Within r²SCAN, rhombohedral Be$_{2}$Ga$_{3}$BO$_{8}$ (No. 146) is found to have a ρ of 4.34 g cm⁻³, an energy relative to the most stable decomposition products of 46 meV per atom and a cohesive energy E$_{c}$ of 5.60 eV atom⁻¹.
The (110) surface plane of pyrochlore Gd$_{2}$Ge$_{2}$O$_{7}$ was studied in r²SCAN (remark: may be polar), where its surface formation energy equals 1.5 J/m2.
Within r²SCAN+U, monoclinic KDy$_{2}$CuO$_{4}$ (No. 10) is found to have a frequency of the highest optical mode at q = 0 neglecting LO–TO splitting of 620 1/cm, a strongest IR peak intensity normalized to the sum of all IR intensities of 34 %, a maximum IR mode intensity of 1646 km/mol per formula unit, a summed intensity of all IR-active modes per unit volume of 38.12 km/mol per Å³ and a position of the strongest IR band of 283 1/cm.
Within HSE06, orthorhombic BaInH$_{5}$ (No. 33) is found to have a calculated minimum vertical gap between the valence and conduction bands of 3.34 eV, a ρ of 4.27 g cm⁻³ and an energy relative to the most stable decomposition products of 109 meV per atom.
monoclinic K$_{2}$FeO$_{3}$ (No. 15) was studied in r²SCAN+U, where its bulk modulus K equals 57 GPa.
Within r²SCAN, the (011) surface plane of monoclinic PaTa$_{2}$B$_{3}$O$_{12}$ (No. 15) is found to have an ionisation energy of 7.1 eV.
Within r²SCAN, tetragonal ZnGe$_{7}$As$_{2}$ (No. 119) is found to have a net magnetization of 0.0 Bohr magnetons per atom.
PtGeS (Pca21) was studied in an optimally tuned hybrid with spin-orbit coupling, where its calculated E$_{g}$ equals 1.3 eV.
orthorhombic NdWN$_{3}$ (No. 33) (temperature: 300) was studied in Boltzmann equation in r²SCAN, where its directionally averaged lattice thermal conductivity κ$_{L}$ at 300 K from the r2SCAN phonon BTE equals 6.03 W/m-K, its κ$_{lat}$ along the lowest-conductivity axis (T = 300 K, BTE, r²SCAN) equals 5.51 W/m-K, its max-to-min anisotropy ratio of the phonon thermal conductivity at 300 K from r²SCAN BTE calculations equals 1.24, its mean relative phonon linewidth at 300 K (r2SCAN) equals 1.7 % and its relative coherence contribution to the lattice thermal conductivity at 300 K (r2SCAN) equals 7.00 %.
rhombohedral Li$_{2}$Ca$_{3}$Ge$_{2}$Te$_{4}$Se$_{2}$ (No. 166) was studied in r²SCAN+rVV10, where its min. optical phonon freq. (Γ point) equals 32 1/cm, its highest zone-centre vibrational frequency including the LO shift equals 350 1/cm and its average frequency of the IR-active modes equals 62 1/cm.
cubic BaCu$_{3}$S$_{3}$ (No. 223) was studied in HSE06, where its calculated E$_{g}$ equals 0.0 eV.
tetragonal LiIn$_{4}$P$_{3}$Te$_{2}$ (No. 119) was studied in r²SCAN+rVV10, where its mean atomic volume equals 28 Å³/atom.
Within Boltzmann equation in r²SCAN+rVV10, RaGeAs2 (I-42d) (temperature: 300) is found to have an average lattice thermal conductivity at 300 K (r2SCAN+rVV10) of 0.97 W/m-K, a κ$_{lat}$ along the lowest-conductivity axis (T = 300 K, BTE, r²SCAN) of 0.69 W/m-K, a max-to-min anisotropy ratio of the phonon thermal conductivity at 300 K from r²SCAN BTE calculations of 1.61, an average phonon broadening relative to mode frequency at 300 K from the BTE with the r2SCAN functional of 2.95 % and a coherence fraction κ$_{C}$/(κ$_{P}$ + κ$_{C}$) at 300 K from r2SCAN BTE calculations of 8.95 %.
rhombohedral Pb$_{2}$Ge$_{3}$Te$_{5}$ (No. 160) was studied in r²SCAN+rVV10, where its calculated E$_{g}$ equals 0.9 eV.
Within r²SCAN+U, Mn7RuO16 (Cmmm) (remark: the magnetic order is undecided) is found to have a net magnetization of 0.0 Bohr magnetons per atom.
BaTaN2 (P4/nmm) was studied in r²SCAN, where its ΔE$_{f}$ equals -1.2 eV atom⁻¹.
trigonal ZnBe$_{2}$Se$_{3}$ (No. 156) was studied in r²SCAN+rVV10, where its ΔE$_{f}$ equals -0.9 eV atom⁻¹.
Within r²SCAN+U, monoclinic MgMnF$_{4}$ (No. 13) is found to have a phonon mean free path at 50% cumulative lattice thermal conductivity at 300 K (BTE, r2SCAN+U) of 19.4 nm and a Γ$_{4ph}$/Γ$_{total}$ of heat-carrying phonons at 300 K (r2SCAN+U, BTE) of 7.9 %.
cubic Mg$_{6}$GaO$_{8}$ (No. 225) was studied in r²SCAN, at 300 K with vibrations, where its vibrationally corrected r²SCAN volume at 300 K equals 10.04 Å³/atom.
Within r²SCAN, hexagonal BaNb$_{3}$O$_{6}$ (No. 182) is found to have a net magnetization of 0.0 Bohr magnetons per atom.
Within DD-r²SCANH with spin-orbit coupling, orthorhombic GaO (No. 61) is found to have a DD-r2SCANH minimum direct gap minus fundamental gap of 0.00 eV.
YAgS2 (P-3m1) (element: Ag) was studied in r²SCAN+rVV10, harmonic, where its r2SCAN frequency of the lowest optical mode at Γ (negative values denote imaginary frequencies) equals 30 1/cm, its highest Γ-point phonon frequency without LO-TO splitting (r2SCAN) equals 284 1/cm, its lowest cell-doubling phonon frequency (r2SCAN, negative if imaginary) equals 19 1/cm, its r2SCAN imaginary soft-mode frequency (most negative value, 0 if none) equals 0 1/cm, its highest r2SCAN phonon frequency equals 328 1/cm and its phonon DOS centroid (r2SCAN) equals 163 1/cm.
glaserite-type K$_{3}$HoV$_{2}$O$_{8}$ was studied in HSE06 (remark: 4f levels left out), where its calculated minimum vertical gap between the valence and conduction bands equals 5.10 eV.
Within r²SCAN+U, NaNi3O6 (C2/m) (remark: the magnetic order is undecided) is found to have a largest atomic magnetic moment of 0.93 Bohr magnetons, a magnetization of 0.10 T and a min(E$_{non}$-FM) − E$_{FM}$ of 0.0 meV per magnetic atom.
Within Boltzmann equation in PET-MAD, on a structure that the potential relaxed and DFT didn't, tetragonal CdSnP$_{2}$ (No. 122) (temperature: 300) is found to have a κ$_{C}$/(κ$_{P}$ + κ$_{C}$) at 300 K (phonon BTE, ML potential) of 0.60 %, a four-phonon scattering fraction for heat-carrying phonons at 300 K (BTE, MLIP) of 16.5 %, a phonon mean free path at 50% cumulative lattice thermal conductivity at 300 K (BTE, machine-learning potential) of 346.0 nm, a lattice thermal conductivity along the a axis at 300 K from the Boltzmann transport equation with a machine learning interatomic potential of 17.59 W/m-K, a bb component of the lattice thermal conductivity tensor at 300 K (BTE with MLIP force constants) of 17.59 W/m-K and a lattice thermal conductivity along the c axis at 300 K (BTE, MLIP) of 18.08 W/m-K. As measured, it has a thermal conductivity of 14 W/(m K) (chalcopyrite, 300 K).
Within r²SCAN, monoclinic CsSi$_{8}$H (No. 11) is found to have a modulus of rigidity (G) of 46 GPa and an E-modulus of 111 GPa.
The (110) surface plane of tetragonal ordered PbZr$_{0.5}$Ti$_{0.5}$O$_{3}$ (No. 99) was studied in r²SCAN, where its surface formation energy equals 0.9 J/m2.
KBaBiUO7 (Imma) (temperature: 900, bands: hse06, carriers: electrons, doping: 19) was studied in r²SCAN's bands fitted to HSE06's (without spin-orbit coupling), where its HSE06 band gap of the band structure used equals 2.74 eV.
trigonal Tb$_{5}$YN$_{4}$ (No. 164) was studied in r²SCAN, where its mean atomic volume equals 19 Å³/atom.
Within r²SCAN, rhombohedral Ti$_{2}$V$_{3}$C$_{5}$ (No. 166) (spin-orbit: if heavy) is found to have a logarithmic average phonon frequency ω$_{log}$ in r2SCAN, including any spin-orbit correction of 32.6 meV, a λ$_{L}$ (clean limit) of 63 nm, a clean-limit coherence length (r2SCAN, with any SOC correction) of 42 nm, a superconducting gap variation across the Fermi surface (r2SCAN, SOC-corrected where applicable) of 78 % and a λ⟨ω²⟩ (r2SCAN, with any SOC correction) of 1229 meV².
BaLaScZrO6 (Pc) was studied in r²SCAN, where its modulus of rigidity (G) equals 80 GPa and its E-modulus equals 205 GPa.
Within HSE06, pyrite-type RuS$_{2}$ is found to have a calculated E$_{g}$ of 1.7 eV. Experiment gives it a band gap of 1.38 eV.